Calculated properties

[HSE06+BSE] wurtzite beryllia (space group P63mc, No. 186): Eb^exc of the direct-exciton ground state = 0.651 eV, lowest bright exciton energy = 8.882 eV, index of refraction at 589 nm (excitons included) = 1.767 [observed: exciton binding energy = 175 meV (wurtzite), refractive index = 1.73 (wurtzite, at 589 nm, 293 K)]
[HSE06+BSE] SrAlGaGe2O8 (space group P3): Eb^exc of the direct-exciton ground state = 0.844 eV, lowest bright exciton energy = 4.555 eV, index of refraction at 589 nm (excitons included) = 1.736
[HSE06+BSE] TlHF2 (space group R-3m, No. 166): Eb^exc of the direct-exciton ground state = 1.041 eV, lowest bright exciton energy = 4.488 eV, index of refraction at 589 nm (excitons included) = 1.817
[HSE06+BSE] alpha-tetrafluoromethane, 1 GPa: Eb^exc of the direct-exciton ground state = 3.380 eV, lowest bright exciton energy = 9.775 eV, index of refraction at 589 nm (excitons included) = 1.365
[HSE06+BSE] ScBr2I (space group C2/m): Eb^exc of the direct-exciton ground state = 1.155 eV, lowest bright exciton energy = 2.797 eV, index of refraction at 589 nm (excitons included) = 2.360
[G0W0+BSE] TlNa2PO4 (space group Imm2, No. 44): Eb^exc of the direct-exciton ground state = 0.658 eV, lowest bright exciton energy = 4.821 eV, index of refraction at 589 nm (excitons included) = 1.904
[HSE06+BSE] SrBaSb2O4Cl2 (space group Amm2, No. 38): Eb^exc of the direct-exciton ground state = 0.693 eV, index of refraction at 589 nm (excitons included) = 2.146
[HSE06+BSE] NaHClBr (space group Cm): Eb^exc of the direct-exciton ground state = 0.992 eV, lowest bright exciton energy = 4.769 eV, index of refraction at 589 nm (excitons included) = 1.843
[HSE06+BSE] BaB2GeO6 (space group R-3, No. 148), uniaxial strain ∥ [0001]: -0.75%: Eb^exc of the direct-exciton ground state = 1.010 eV, index of refraction at 589 nm (excitons included) = 1.858
[HSE06+BSE] TlGeGaF6 (space group P3, No. 143), in the unit cell of TlSnGaF6: Eb^exc of the direct-exciton ground state = 1.160 eV, lowest bright exciton energy = 4.596 eV, index of refraction at 589 nm (excitons included) = 1.843
[HSE06+BSE] W2SrBaO8 (space group I-4, No. 82): Eb^exc of the direct-exciton ground state = 1.974 eV, lowest bright exciton energy = 4.521 eV, index of refraction at 589 nm (excitons included) = 1.942
[HSE06+BSE] BaHfV2O8 (space group P-3m1), +2% biaxial strain in the (10-10) plane, other dimensions held: Eb^exc of the direct-exciton ground state = 1.370 eV, lowest bright exciton energy = 3.626 eV, index of refraction at 589 nm (excitons included) = 2.034
[HSE06+BSE] CaBaF4 (space group I41/amd, No. 141), in the unit cell of SrCaF4: Eb^exc of the direct-exciton ground state = 1.518 eV, lowest bright exciton energy = 8.288 eV, index of refraction at 589 nm (excitons included) = 1.585
[HSE06+BSE] V2SnSrO8 (space group P-3m1, No. 164): Eb^exc of the direct-exciton ground state = 1.768 eV, lowest bright exciton energy = 3.312 eV, index of refraction at 589 nm (excitons included) = 1.958
[HSE06+BSE] calcite calcium carbonate: Eb^exc of the direct-exciton ground state = 3.108 eV, lowest bright exciton energy = 5.829 eV, index of refraction at 589 nm (excitons included) = 1.718 [observed: refractive index = 1.601 (calcite, single crystal, at 589 nm, mean of the principal indices)]
[HSE06+BSE] Li6NO5I (space group F-43m, No. 216): Eb^exc of the direct-exciton ground state = 1.113 eV, lowest bright exciton energy = 5.069 eV, index of refraction at 589 nm (excitons included) = 1.833
[HSE06+BSE] CaO2 (space group Immm), at 10 GPa: Eb^exc of the direct-exciton ground state = 1.933 eV, index of refraction at 589 nm (excitons included) = 1.819 [observed: CaO2 (tetragonal, I4/mmm) at ambient pressure: refractive index = 1.895 (at 589 nm)]
[G0W0+BSE] Li2RbF3 (space group I4/mmm, No. 139): Eb^exc of the direct-exciton ground state = 1.601 eV, lowest bright exciton energy = 10.50 eV, index of refraction at 589 nm (excitons included) = 1.457
[HSE06+BSE] YCsTeSe (space group R3m, No. 160), in the unit cell of CsAcTeSe: Eb^exc of the direct-exciton ground state = 0.483 eV
[HSE06+BSE] SiGe3O8 (space group P-4, No. 81): Eb^exc of the direct-exciton ground state = 1.390 eV, lowest bright exciton energy = 4.801 eV, index of refraction at 589 nm (excitons included) = 1.664
[HSE06+BSE] beta-lutetium disilicate, biaxially strained by -1.5% in the (100) plane (remark: doubtful): Eb^exc of the direct-exciton ground state = 1.056 eV, lowest bright exciton energy = 5.441 eV, index of refraction at 589 nm (excitons included) = 1.851 [observed: Lu2Si2O7 (C2/m): refractive index = 1.74 (Ce-doped)]
[HSE06+BSE] M-YTaO4 (space group C2/c), at 4.5 GPa: Eb^exc of the direct-exciton ground state = 0.810 eV, lowest bright exciton energy = 5.290 eV, index of refraction at 589 nm (excitons included) = 2.168
[G0W0+BSE] zircon-type yttrium vanadate: Eb^exc of the direct-exciton ground state = 1.082 eV, lowest bright exciton energy = 4.584 eV, index of refraction at 589 nm (excitons included) = 2.049 [observed: refractive index = 1.97 (at 800 nm)]
[G0W0+BSE] InAgCl3Br (space group P1, No. 1): Eb^exc of the direct-exciton ground state = 0.820 eV, lowest bright exciton energy = 4.382 eV, index of refraction at 589 nm (excitons included) = 1.782